Simulation summary

Q: What does r²SCAN+rVV10 give for the (0001) face of Bi$_2$SeS$_2$ (R$\bar{3}$m)?
A: The semi-local DFT electron affinity (EA) is 5.27 eV and the IE (semilocal DFT) is 6.33 eV.